{"formula": "LiCdN", "sg": "R3m", "xc": "PET-OMat-S (machine-learned potential)", "lowest optical phonon at the zone centre (negative if imaginary) [cm⁻¹]": 32.48}
{"formula": "Ir6SiGe", "sg": "I-42m", "case": "+1.5% uniaxial strain along [001]", "xc": "DFT (PBEsol)", "lowest optical phonon at the zone centre (negative if imaginary) [cm⁻¹]": 66.29}